First-principles data

At the a mean-field microkinetic model on RPBE//rev-vdW-DF2 (worse than guessing on published processes) level, thermal Ru ALD on Ru(101̄5) using Ru(C₆H₆)(chd) followed by HCOOH (doses: 10 Pa for 2 s then 100 Pa for 10 s, with 5 s purges, chd: 1,3-cyclohexadiene) (remark: this model missed its lab check; every site acts as a step edge in the model; the precursor already loosens a ligand as it lands; the model has no sink for the precursor's carbon, so any that stays limits growth; self-limited growth) shows a net number of Ru atoms deposited per unit area per cycle at 200 °C of 2.4 atoms/nm² and a net number of Ru atoms deposited per unit area per cycle at 300 °C of 23 atoms/nm².